crystal	system	functional	remark	anharmonic wavenumber (Morse estimate) [cm-1]
La₂O₃(0001) (hexagonal, hydroxylated, 10.0 OH/nm²)	band of the O-H stretch of weakly hydrogen-bonded OH bonded to Hf and two La (one mode per cell) at the reacting site before the step O-HfCl3* + H2O → O-HfCl2(OH)* + HCl (earlier: HfCl4 binds at O-H and loses Cl as HCl), simulation cell of 1.2 nm²	r2SCAN+rVV10	such values missed their lab check in r2SCAN+rVV10; one of several forms of this termination; rough for a hydrogen-bonded group	3507
ZrO₂(001) (monoclinic, hydroxylated, 7.5 bridging OH/nm²)	band of the O-H stretch of hydrogen-bonded OH bonded to two Zr (3 modes per cell) at the reacting site before the step O-H* + SiMe3(NMe2) → O-SiMe3* + HNMe2, simulation cell of 1.1 nm²	r2SCAN+rVV10	such values missed their lab check in r2SCAN+rVV10; rough for a hydrogen-bonded group	3328
Ir(111), with a quarter layer of O in fcc hollows (2×2)	band of the O-H stretch of weakly hydrogen-bonded OH bonded to two Ir (one mode per cell) at the reacting site after the step Ru(EtCp)2 → C14H17Ru* + H* (Ru(EtCp)2 dissociates at a C-H bond of an ethyl's CH3), 1.0 nm² cell	r2SCAN+rVV10	such values missed their lab check in r2SCAN+rVV10; the product may have lower forms; rough for a hydrogen-bonded group	3421
α-cristobalite SiO2(101) with 4.9 NH2 per nm²	band of the antisymmetric N-H stretch of weakly hydrogen-bonded NH2 bonded to Hf and Si (one mode per cell) at the reacting site after the step N-H* + HfCl4 → N-HfCl3* + HCl, 1.6 nm² cell	r2SCAN+rVV10	such values missed their lab check in r2SCAN+rVV10; one of several forms of this termination; the product may have lower forms; rough for a hydrogen-bonded group	3322
amorphous InGaZnO₄ with 6.9 OH/nm²	band of the O-H stretch of weakly hydrogen-bonded OH bonded to Ga (one mode per cell) at the reacting site before the step O-H* + SiH3(NiPr2) → O-SiH3* + HNiPr2, simulation cell of 1.2 nm²	r2SCAN+rVV10	such values missed their lab check in r2SCAN+rVV10; one small patch, and a learned potential made the glass; rough for a hydrogen-bonded group	3491
β-Si₃N₄(0001) with 6.0 OH/nm² and 6.0 NH/nm²	band of the N-H stretch of hydrogen-bonded NH bonded to two Si (one mode per cell) at the reacting site after the step O-H* + HfCl4 → O-HfCl3* + HCl, simulation cell of 1.5 nm²	r2SCAN+rVV10	such values missed their lab check in r2SCAN+rVV10; the product may have lower forms; rough for a hydrogen-bonded group	3332
clean GaN(101̄0)	band of the O-H stretch of weakly hydrogen-bonded OH bonded to Ga (one mode per cell) at the reacting site after the step H2O(g) → OH* + H* (at two bonded surface atoms (bare Ga and bare N)), simulation cell of 1.3 nm²	r2SCAN+rVV10	the product may have lower forms; rough for a hydrogen-bonded group	3562
zinc-blende ZnS(110) with 1 ML of H₂S (one per surface Zn), one-third dissociated into SH and H	band of the less bonded S-H stretch of hydrogen-bonded SH2 bonded to Zn (one mode per cell) at the reacting site before the step S-H* + SiMe3(NMe2) → S-SiMe3* + HNMe2, simulation cell of 1.2 nm²	r2SCAN+rVV10	rough for a hydrogen-bonded group	2306